Simulation summary

Within r2SCAN+rVV10, intermetallic Zr₄Ni₄LiAg (P4/m, No. 83) (remark: doubtful: it includes the strain energy of another functional's geometry) is found to have a ΔH_mix relative to Zr₂Ni₂Ag (P4/mbm) and Zr₂Ni₂Li (P4/mbm) of -4.488 meV/atom.